First-principles data

With r2SCAN+rVV10, we obtain for In3AlTi2Se10 (P1) a mass density of 5.30 g/cm3 and a crystal binding energy relative to isolated atoms of 3.91 eV atom⁻¹.
With r²SCAN, we obtain for Sc3CN (P3m1) a mass density of 3.54 g/cm3, an E_hull (compound itself excluded from the hull) of 34 meV atom⁻¹, a crystal binding energy relative to isolated atoms of 6.08 eV atom⁻¹ and a D(E_F) of 0.39 per eV per atom.
With r²SCAN, we obtain for CuGa3P2S2 (Pm, No. 6) a mass density of 4.24 g/cm3, an E_hull (compound itself excluded from the hull) of 35 meV atom⁻¹ and a crystal binding energy relative to isolated atoms of 3.72 eV atom⁻¹.
With r²SCAN, we obtain for Ti3Ag7C2 (P-3m1, No. 164) a mass density of 8.35 g/cm3, an E_hull (compound itself excluded from the hull) of 26 meV atom⁻¹, a crystal binding energy relative to isolated atoms of 4.46 eV atom⁻¹ and a D(E_F) of 0.30 per eV per atom.
With r²SCAN, we obtain for Pt5HgZn4 (P4/mmm) a mass density of 16.09 g/cm3, an E_hull (compound itself excluded from the hull) of 26 meV atom⁻¹, a crystal binding energy relative to isolated atoms of 3.96 eV atom⁻¹ and a D(E_F) of 0.23 per eV per atom.
Calculations on Cu8Co7AlO16 (R-3m, No. 166) with r2SCAN+U yield a mass density of 6.34 g/cm3 and an E_hull (compound itself excluded from the hull) of -2 meV atom⁻¹.
In experiments on SrF2 (Fm-3m), the density is 4.24 g/cm³ (293 K) and the cohesive energy is 5.28 eV per atom (heats of formation). Calculations on Ni2In-type strontium fluoride with r2SCAN+rVV10 yield a mass density of 5.07 g/cm3, an E_hull (compound itself excluded from the hull) of 119 meV atom⁻¹ and a crystal binding energy relative to isolated atoms of 5.40 eV atom⁻¹.
With r²SCAN, we obtain for ScZr2B4C (R-3m, No. 166) a mass density of 5.37 g/cm3, an E_hull (compound itself excluded from the hull) of 35 meV atom⁻¹, a crystal binding energy relative to isolated atoms of 6.93 eV atom⁻¹ and a D(E_F) of 0.19 per eV per atom.
With r²SCAN, we obtain for TaVCo2Si2 (Pmn21, No. 31) a mass density of 9.04 g/cm3, an E_hull (compound itself excluded from the hull) of 13 meV atom⁻¹, a crystal binding energy relative to isolated atoms of 5.84 eV atom⁻¹ and a D(E_F) of 0.30 per eV per atom.
Calculations on CuNiVO4 (Cmcm, No. 63) with r²SCAN yield a mass density of 5.30 g/cm3, an E_hull (compound itself excluded from the hull) of 22 meV atom⁻¹ and a crystal binding energy relative to isolated atoms of 5.24 eV atom⁻¹.
Calculations on La4GaTe3 (P2/c) with r2SCAN+rVV10 yield a mass density of 6.25 g/cm3, an E_hull (compound itself excluded from the hull) of 9 meV atom⁻¹, a crystal binding energy relative to isolated atoms of 4.99 eV atom⁻¹ and a D(E_F) of 0.38 per eV per atom.
Calculations on ZnBe3Se4 (I-42m, No. 121) with r2SCAN+rVV10 yield a mass density of 4.63 g/cm3, an E_hull (compound itself excluded from the hull) of 14 meV atom⁻¹ and a crystal binding energy relative to isolated atoms of 3.92 eV atom⁻¹.
Experimentally, Be (P63/mmc) has a density of 1.84 g/cm³ (wire). With vdW-DF3-opt2, we obtain for Be (beryllium) (R-3m, No. 166) a mass density of 1.92 g/cm3, an E_hull (compound itself excluded from the hull) of 20 meV atom⁻¹ and a D(E_F) of 0.05 per eV per atom.
With r²SCAN, we obtain for Ni3Sb (Pm-3m, No. 221) a mass density of 9.82 g/cm3, a crystal binding energy relative to isolated atoms of 4.21 eV atom⁻¹ and a D(E_F) of 0.831 per eV per atom.
With r2SCAN+rVV10, we obtain for NdHO (F-43m) a mass density of 6.35 g/cm3 and an E_hull (compound itself excluded from the hull) of 35 meV atom⁻¹.
With r²SCAN, we obtain for Th3Ni3Sb4 (I-43d) a mass density of 10.15 g/cm3, an E_hull (compound itself excluded from the hull) of -184 meV atom⁻¹ and a crystal binding energy relative to isolated atoms of 5.20 eV atom⁻¹.
Calculations on Pt3Te2 (C2/m, No. 12) with r2SCAN+D4 yield a mass density of 12.72 g/cm3, an E_hull (compound itself excluded from the hull) of 70 meV atom⁻¹ and a D(E_F) of 0.40 per eV per atom.
Calculations on PtRe2O6 (P-31m, No. 162) with r²SCAN yield a mass density of 11.63 g/cm3, an E_hull (compound itself excluded from the hull) of 263 meV atom⁻¹ and a crystal binding energy relative to isolated atoms of 5.51 eV atom⁻¹.
With r²SCAN, we obtain for Y3MgAs3Te (I-43m, No. 217) a mass density of 5.30 g/cm3, an E_hull (compound itself excluded from the hull) of 61 meV atom⁻¹ and a crystal binding energy relative to isolated atoms of 4.69 eV atom⁻¹.
With r2SCAN+U, we obtain for KGaV2O7 (P21, No. 4) a mass density of 2.75 g/cm3 and an E_hull (compound itself excluded from the hull) of 21 meV atom⁻¹.
With r²SCAN, we obtain for BaC7 (Cmmm) a mass density of 3.68 g/cm3, an E_hull (compound itself excluded from the hull) of 13 meV atom⁻¹, a crystal binding energy relative to isolated atoms of 7.03 eV atom⁻¹ and a D(E_F) of 0.24 per eV per atom.
With r2SCAN+U, we obtain for Hg2Ni3TeO8 (C2/m) a mass density of 7.07 g/cm3 and an E_hull (compound itself excluded from the hull) of 27 meV atom⁻¹.
With r²SCAN, we obtain for AgCuO3 (Cc) a mass density of 6.49 g/cm3 and a crystal binding energy relative to isolated atoms of 3.35 eV atom⁻¹.
With r2SCAN+U+rVV10, we obtain for MnZr2Cl6 (P-3m1, No. 164) a mass density of 3.83 g/cm3 and an E_hull (compound itself excluded from the hull) of 23 meV atom⁻¹.